First-principles data

DFT (PBEsol) run on Sn3Ca2O8 in C2/m, pressurized to 15 GPa finished: atomic volume = 12.5 Å³/atom
HSE06+D3(BJ) run on AlIn3O4Cl4 in Fmm2 finished: compression modulus = 43 GPa
DFT (PBEsol) run on CaLaYZn in I4/mmm finished: mean density of states in a window of roughly ±0.2 eV centred on EF = 1.224 states/eV per atom, Voigt–Reuss–Hill shear modulus = 20.37 GPa, E_Hill = 50.64 GPa, elastic stiffness c11 = 65.53 GPa, elastic stiffness c12 = 21.94 GPa, elastic stiffness c13 = 21.87 GPa
PET-OMat-S (machine-learned potential) run on PdHfGe in F-43m finished: formation energy = -0.72 eV per atom
TASK run on Ga2In3P2As3 in C2 finished: calculated minimum direct band gap = 1.359 eV
r2SCAN+D3(BJ) run on Ta2Se in P4/nmm, -2.4% uniaxial strain along [110] finished: mean density of states in a window of roughly ±0.2 eV centred on EF = 0.610 states/eV per atom, ΔE vs. the undeformed cell = 9.643 meV/atom, uniaxial stress (+ tensile, − compressive) = -6.697 GPa
hybrid DFT (HSE06) run on Y3Sc4N7 in R3m finished: calculated electronic band gap = 0.90 eV
DFT (r2SCAN) run on BiSnBa2 in P4/mmm finished: atomic volume = 37.9 Å³/atom